compound	space group	case	functional	remark	result
hcp Ru(0001) / D022 Al3Ta(112) junction	-	stacking from bottom to top, 13:3 coincidence cell, strain ≤ 2%, close-packed rows rotated by 21° from one crystal to the next	PBEsol	the same calculation in r2SCAN missed its lab check; an idealized interface	work of adhesion (between the lower Ru and the upper Al3Ta) 4.35 J/m²
am-In2O3	-	In atom (bonded to 5 O; 3.91 Å from the defect) at an O vacancy holding one H (charge +1; as H on metal; the missing O was bonded to 3 In; nearest metals In at 2.1 Å, In at 2.3 Å, In at 3.1 Å, In at 3.7 Å and In at 3.9 Å)	r²SCAN	not checked against measurements; a learned potential made the glass; includes a lasting rearrangement of the glass; without the cell's charged background, about 0.2 eV higher per unit of positive charge; with the core hole its sign may differ	initial-state In 1s binding-energy shift (relative to its element's mean in the defect-free film) -0.18 eV; initial-state In 1s binding-energy shift (relative to the same atom without the defect) -0.17 eV
Li atom dissolved interstitially in amorphous MgSiO3	-	charge state +1, averaged over cells	r²SCAN	not checked against measurements; a learned potential made the glass	barrier to migrate 10 Å from its lowest site 1.49 eV
MoCl4/Mo(321)	-	-	detailed balance with unit sticking on r²SCAN+rVV10//rev-vdW-DF2	the same calculation in rev-vdW-DF2 missed its lab check on binding energies; some starts fell apart, so it may be short-lived	log10 of the desorption rate constant in s⁻¹ (200 °C) -47.5; log10 of the desorption rate constant in s⁻¹ (300 °C) -36.1; log10 of the desorption rate constant in s⁻¹ (400 °C) -28.2
diamond cubic Si	Fd-3m	migration of the As_Si–v_Si pair, path: the lowest for long-range travel, charge -1	r²SCAN	a change of spin could lower the barrier; this method missed its lab check	lowest principal value of the saddle's elastic dipole less the ground state's orientation average (positive if it expands the crystal) -15.2 eV; middle principal value of the saddle's elastic dipole less the ground state's orientation average (positive if it expands the crystal) -5.5 eV; highest principal value of the saddle's elastic dipole less the ground state's orientation average (positive if it expands the crystal) 0.7 eV
NH2/H-terminated AlN(10-10) (one NH2 on each surface Al, one H on each surface N)	-	band of the rock of NH2 bonded to Al (6 modes per cell), A_cell = 0.9 nm²	r²SCAN+rVV10	-	harmonic wavenumber (intensity-weighted mean) 731 cm-1; harmonic wavenumber with D in place of H 551 cm-1
bare W(110)	-	reaction Mo(MeCp)(CO)2(NO) → O* + C8H7MoNO2* (Mo(MeCp)(CO)2(NO) = dicarbonyl(methylcyclopentadienyl)(nitrosyl)molybdenum) at a full inhibitor layer of butanethiol (bound by BuSH → C4H9* + S* + ½ H2; 2.7 per nm²), 1.48 nm² cell, gas at 10 Pa	transition-state theory on rev-vdW-DF2//r²SCAN+rVV10	not checked against measurements; from a constrained structure, not a true saddle; its electronic state is in doubt; the inhibitors move aside, over an unknown barrier; the top may be a constrained point on the way into the layer; with estimated vibrations	log10 of the net rate per site in s⁻¹, ignoring competing reactions (150 °C) -5.6; log10 of the net rate per site in s⁻¹, ignoring competing reactions (250 °C) -4.9; log10 of the net rate per site in s⁻¹, ignoring competing reactions (350 °C) -4.4
a free-standing (101) film of 6 cation layers cut from tetragonal (P42/nmc) Hf0.5Zr0.5O2	-	indexed on a 3.6 × 3.6 × 5.2 Å cell, Hf and Zr in alternate planes, bare, doped with 2 La for Hf and 1 O vacancy per 45 Å² cell, dopants in the outermost cation layer	one-shot HSE06 on r²SCAN+rVV10 orbitals and geometries	not checked against measurements; the doped film is only metastable	solution energy (taking up hexagonal La2O3 and giving off monoclinic HfO2) -1.194 eV per La